Simulation summary

Calculations on a neutral B interstitial in Mg5Pd4In4 in P-1 (26-atom cell) with mBEEF yield a density of states within about 0.4 eV of the Fermi energy of 0.308 states/eV per atom.

With HSE06 hybrid DFT, we obtain for Au at the Ni position in CaNi2Cu4 in No. 139 (1 in every 8 substituted) a density of states within about 0.4 eV of the Fermi energy of 0.321 states/eV per atom.

Calculations on Br substituting for Te in Zr2BTe in P63/mmc (12.5% Br) with r2SCAN+SOC yield a density of states within about 0.4 eV of the Fermi energy of 0.409 states/eV per atom.

With GGA-PBEsol, we obtain for Cd at the In position in AuCu4In in No. 216 (1 in every 4 substituted) a density of states within about 0.4 eV of the Fermi energy of 0.340 states/eV per atom.

Calculations on Bi at the Sn position (site 3 of 3) in NbSn3S7Se in No. 156 (1 in every 9 substituted) with TM yield a density of states within about 0.4 eV of the Fermi energy of 0.235 states/eV per atom.

Calculations on neutral N on the Si site in CaRhSiN in No. 129 (32 atoms per supercell) with optPBE-vdW yield a density of states within about 0.4 eV of the Fermi energy of 0.183 states/eV per atom.

Calculations on Ti3Ni4 in No. 148 with GGA-PBEsol yield a density of states within about 0.4 eV of the Fermi energy of 0.882 states/eV per atom.

With BEEF-vdW, we obtain for V2W3CN4 in No. 38 a density of states within about 0.4 eV of the Fermi energy of 0.386 states/eV per atom.

With optB86b-vdW, we obtain for a neutral Au monovacancy (next to 8 Al and 3 Au) in CoAu3Al6 in No. 156 (40 atoms per supercell) a density of states within about 0.4 eV of the Fermi energy of 0.251 states/eV per atom.

Calculations on Y5NiPb3 in No. 193 with GGA-PBEsol yield a density of states within about 0.4 eV of the Fermi energy of 0.754 states/eV per atom.

Calculations on Hg substituting for Zn in Ag2ZnF5 in Cc (1 in 4) with GGA-PBEsol (remark: doubtful: the average over energy may be far from the value at the Fermi level itself, and can even change the other way) yield a density of states within about 0.4 eV of the Fermi energy of 0.449 states/eV per atom.

Calculations on a neutral Bi interstitial in Y6PdBi2 in P31m (27-atom cell) with r2SCAN meta-GGA (remark: doubtful: a label or description may not fit the structure that was computed) yield a density of states within about 0.4 eV of the Fermi energy of 1.008 states/eV per atom.

Calculations on LaPt3Sn in No. 3 with SCAN+rVV10 yield a density of states within about 0.4 eV of the Fermi energy of 0.390 states/eV per atom.

Calculations on TaTiCo4Al10 in No. 12 with DFT-LDA yield a density of states within about 0.4 eV of the Fermi energy of 0.644 states/eV per atom.

Calculations on Si substituting for C (next to 3 Ta and 3 Zr) in Zr2TaC2N in P3m1 (1 in 8) with GGA-PBEsol yield a density of states within about 0.4 eV of the Fermi energy of 0.271 states/eV per atom.

With r2SCAN meta-GGA, we obtain for a neutral Ni monovacancy (12-fold site) in MgNi3 in No. 115 (24 atoms per supercell) a density of states within about 0.4 eV of the Fermi energy of 1.142 states/eV per atom.

Calculations on La8P3NS3 in R-3m with HISS yield a density of states within about 0.4 eV of the Fermi energy of 0.504 states/eV per atom.

Calculations on TiAu8 in No. 139 with r2SCAN+SOC yield a density of states within about 0.4 eV of the Fermi energy of 0.641 states/eV per atom.

With GGA-PBEsol, we obtain for In4AlP4Sb in No. 119 a density of states within about 0.4 eV of the Fermi energy of 0.044 states/eV per atom.

Calculations on P substituting for V (site 2 of 3) in Ba5V5O14 in P-3m1 (1 in 5) with GGA-PBEsol yield a density of states within about 0.4 eV of the Fermi energy of 0.244 states/eV per atom, a spin polarization ratio near the Fermi energy of 53.30 %, a total magnetization of the cell of 2.998 μB and a highest spin magnetic moment among all atomic sites of 1.044 μB.

Calculations on the neutral Sc self-interstitial in Sc4BiSb2 in No. 122 (28 atoms per supercell) with r2SCAN+SOC yield a density of states within about 0.4 eV of the Fermi energy of 0.954 states/eV per atom.

Calculations on Yb3Co in No. 62 with r2SCAN meta-GGA (remark: doubtful) yield a density of states within about 0.4 eV of the Fermi energy of 8.795 states/eV per atom.

With r2SCAN meta-GGA, we obtain for a neutral Cl vacancy in AmCl3 in P63/m (24-atom cell) (remark: doubtful) a density of states within about 0.4 eV of the Fermi energy of 0.494 states/eV per atom and a spin polarization ratio near the Fermi energy of 100 %.

With HSE06 hybrid DFT, we obtain for a neutral Ru-on-Si antisite in RuCo3Si8 in Fmmm (24-atom cell) a density of states within about 0.4 eV of the Fermi energy of 0.304 states/eV per atom.